Calculated properties

| formula | space group | method | remark | alloy formation enthalpy from the R3m parent compounds CuGePS and AgGePS [meV per atom] |
|---|---|---|---|---|
| CuAgGe₂P₂S₂ | Pm, monoclinic | LDA | doubtful: it includes the strain energy of another functional's geometry | 13.33 |